Simulation summary

hydroxylated (0001) surface of α-Al₂O₃ with a bridging OH density of 15.3 nm⁻², Ga atom (in C2H6Ga; bonded to 2 C, and to 2 O of the surface) of the adsorbed product of the step O-H* + GaMe3 → O-GaMe2* + CH4, adsorbate coverage of 0.73 per nm² / PBEsol ΔSCF on r²SCAN+rVV10 geometries (remark: not checked against measurements; the product may have lower forms) / Ga 2p3/2 binding energy shift relative to Ga bonded to 3 C in gas-phase trimethylgallium: -1.89 eV
am-InGaZnO₄ with a surface OH concentration of 6.9 per nm², surface Ga atom (bonded to 4 O, and to N of the adsorbate; 2.3 Å below the adsorbate-free surface's top heavy atom) beside intact adsorbed HNMe2, adsorbate coverage of 0.86 per nm² / HSE06 ΔSCF on r²SCAN+rVV10 geometries (remark: its lab check passed, but had no case like this; one small patch, and a learned potential made the glass; the surface is metastable, as it has a lower form) / Ga 2p3/2 binding energy shift relative to the substrate peak: 0.49 eV
GaAs(100)-(2×2), ending in As dimers with one H each, surface Ga atom (bonded to 4 As; 1.6 Å below the surface's top heavy atom; one of 8 alike) / PBEsol ΔSCF on r²SCAN+rVV10 geometries (remark: its lab check passed, but had no case like this) / Ga 2p3/2 binding energy shift relative to the substrate peak: 0.06 eV
bare (001) surface of C54-TiSi₂, Ga atom (bonded to 3 C, and to Si and Ti of the surface) of intact adsorbed GaEt3, adsorbate coverage of 0.64 per nm² / RPBE ΔSCF on r²SCAN+rVV10 geometries (remark: not checked against measurements; the thin slab distorts; the surface is metastable, as it has a lower form; at best metastable, as a reacted form is lower) / core-level Ga 2p3/2 binding-energy shift (relative to Ga bonded to 3 C in gaseous GaEt3, after adding the adsorbate-free surface's work function): -2.85 eV
GaN(10-10), with one F on each top Ga and one H on each top N, surface Ga atom (bonded to 4 N; 2.5 Å below the surface's top heavy atom; one of 6 alike) / HSE06 ΔSCF on r²SCAN+rVV10 geometries (remark: its lab check passed, but had no case like this) / Ga 2p3/2 binding energy shift relative to the substrate peak: 0.30 eV
bare (110)-oriented molybdenum surface, Ga atom (in CH3Ga; bonded to C, and to 4 Mo of the surface) of reacted GaMe3 (split into CH3Ga (on Mo) and 2 × CH3 (on Mo)), adsorbate coverage of 0.89 per nm² / RPBE ΔSCF on r²SCAN+rVV10 geometries (remark: not checked against measurements; other products may be lower) / core-level Ga 2p3/2 binding-energy shift (relative to Ga bonded to 3 C in gaseous GaMe3, after adding the adsorbate-free surface's work function): -2.72 eV
bare Al(111), Ga atom (in C2H6Ga; bonded to 2 C, and to 2 Al of the surface) of reacted GaMe3 (split into C2H6Ga (on Al) and CH3 (on Al)), coverage 0.91 per nm² / r²SCAN ΔSCF on r²SCAN+rVV10 geometries (remark: not checked against measurements; other products may be lower) / core-level Ga 2p3/2 binding-energy shift (relative to Ga bonded to 3 C in gaseous GaMe3, after adding the adsorbate-free surface's work function): -2.89 eV / initial-state part of the Ga 2p3/2 shift (relative to Ga bonded to 3 C in gaseous GaMe3, after adding the adsorbate-free surface's work function): 0.48 eV / final-state (screening) part of the Ga 2p3/2 shift (relative to Ga bonded to 3 C in gaseous GaMe3, after adding the adsorbate-free surface's work function): -3.37 eV
fluorinated β-Ga2O3(010), with 2.9 terminal F and 8.7 bridging F per nm², surface Ga atom (bonded to 2 F and 3 O; 1.6 Å below the surface's top heavy atom; one of 4 alike) / PBEsol ΔSCF on r²SCAN+rVV10 geometries (remark: its lab check passed, but had no case like this; the surface is metastable, as it has a lower form) / Ga 2p3/2 binding energy shift relative to the substrate peak: 0.06 eV
bare (111)-oriented copper surface, Ga atom (bonded to Cl, and to 3 Cu of the surface) of intact adsorbed GaCl, adsorbate coverage of 1.14 per nm² / PBEsol ΔSCF on r²SCAN+rVV10 geometries (remark: not checked against measurements) / ΔBE(Ga 2p3/2) vs. Ga bonded to Cl in GaCl(g) (adsorbate-free surface work function Φ added): -3.54 eV
gaseous tris(acetylacetonato)gallium (Ga(acac)3), Ga atom (bonded to 6 O), single molecule in vacuum / HSE06 ΔSCF on r²SCAN+rVV10 geometries (remark: its lab check passed, but lacked some of these elements) / Ga 2p3/2 binding energy shift relative to Ga bonded to 3 C in gas-phase trimethylgallium: -0.47 eV
(0001) face of beta-Si₃N₄ bearing 6.0 NH₂ and 6.0 NH species per square nanometre, Ga atom (in C4H10Ga; bonded to 2 C, and to 2 N of the surface) of the adsorbed product of the step N-H* + GaEt3 → N-GaEt2* + C2H6, adsorbate coverage of 0.67 per nm² / r²SCAN ΔSCF on r²SCAN+rVV10 geometries (remark: not checked against measurements; the product may have lower forms) / core-level Ga 2p3/2 binding-energy shift (relative to Ga bonded to 3 C in gaseous GaEt3): -2.44 eV / initial-state part of the Ga 2p3/2 shift (relative to Ga bonded to 3 C in gaseous GaEt3): -1.29 eV / final-state (screening) part of the Ga 2p3/2 shift (relative to Ga bonded to 3 C in gaseous GaEt3): -1.15 eV
bare NiSi (010) substrate (Pnma axes, b < a, c), Ga atom (in C2H5Ga; bonded to C, and to 2 Ni of the surface) of reacted GaEt3 (split into C2H5Ga (on Ni) and 2 × C2H5 (on Si)), adsorbate coverage of 0.89 per nm² / RPBE ΔSCF on r²SCAN+rVV10 geometries (remark: not checked against measurements; the thin slab distorts; the surface is metastable, as it has a lower form; other products may be lower) / core-level Ga 2p3/2 binding-energy shift (relative to Ga bonded to 3 C in gaseous GaEt3, after adding the adsorbate-free surface's work function): -1.45 eV
Si(100)-(2×1), with one F on each dimer atom, Ga atom (in C4H10Ga; bonded to 2 C, and to F of the surface) of reacted GaEt3 (split into C4H10FGa (with F from the slab, with no bond to the surface) and C2H5 (on Si)), coverage 0.85 per nm² / HSE06 ΔSCF on r²SCAN+rVV10 geometries (remark: not checked against measurements; other products may be lower) / core-level Ga 2p3/2 binding-energy shift (relative to Ga bonded to 3 C in gaseous GaEt3): 0.88 eV